Computed values

Crystal & Space group & System & Functional & Remark & Result \\
\hline
AlPb & P4/mmm & - & EAM (force field) & doubtful: the cell and its end members may not have kept one structure & energy of mixing from Pb and Al in the Fm-3m structure 234.5 meV/atom \\
Sb$_{2}$PS$_{2}$ & C2/m, no. 12 & - & rVV10 & - & bulk modulus 35 GPa \\
Hg$_{7}$S$_{4}$Te$_{3}$ & R3m, no. 160 & - & PET-OMat-S (machine-learned potential) & - & lowest optical phonon at the zone centre (negative if imaginary) 14.26 cm⁻¹ \\
ScGa$_{2}$Al$_{2}$N$_{5}$ & R3m, no. 160 & -1% biaxial strain in the (0001) plane & HSE06 & - & lattice constant a 3.157 Å; lattice constant c 39.55 Å; density 4.500 g/cm³; mean distance to the nearest neighbour 1.925 Å; shortest distance from N to its first shell of neighbours 1.884 Å; longest distance from N to its first shell of neighbours 2.122 Å \\
ordered Mg$_{0.75}$Hg$_{0.25}$Te & P$\bar{4}$3m, no. 215 & - & BLYP & without LO-TO splitting & highest zone-center phonon 244 cm-1 \\
PtNi$_{5}$ & P$\bar{6}$m2, no. 187 & +0.75% biaxial strain in the (0001) plane & HSE06 & - & calculated band gap 0.0 eV \\
YHfGe & P4/nmm & - & WC & - & volume 22 Å³/atom \\
Ge$_{2}$BiGaTe$_{5}$ & Cm, no. 8 & - & HSE06 & - & volume 33 Å³/atom \\
KNaZnO$_{2}$ & C2/c, no. 15 & - & PBEsol+D3(BJ) & - & calculated band gap 2.0 eV \\
Mg$_{2}$Al$_{2}$S$_{2}$Se$_{3}$ & P$\bar{3}$m1, no. 164 & -4.5% uniaxial strain along [1-100], other dimensions held & rVV10 & without LO-TO splitting & highest zone-center phonon 558 cm-1 \\
Ge$_{3}$Si$_{6}$C & Cm, no. 8 & -3% uniaxial strain along [001] & WC & - & calculated band gap 0.0 eV \\
Ta$_{3}$Al$_{5}$ & Cmmm, no. 65 & - & PBEsol & without LO-TO splitting & highest zone-center phonon 348 cm-1 \\
Nb$_{2}$W$_{5}$ & R$\bar{3}$m, no. 166 & - & LDA & - & density of states within about 0.2 eV of the Fermi level 0.395 states/eV per atom \\
scandium niobate (ScNbO$_{4}$) & I4$_{1}$/a, no. 88 & - & r2SCAN & - & electron effective mass 1.84 m_e \\
BaSr$_{3}$SbBr$_{5}$ & Imm2, no. 44 & -2.4% biaxial strain in the (010) plane & r2SCAN & - & calculated smallest direct gap 1.554 eV \\
ZnGeAsSb & Cc & - & HSEsol+SOC & - & calculated band gap 0.5 eV \\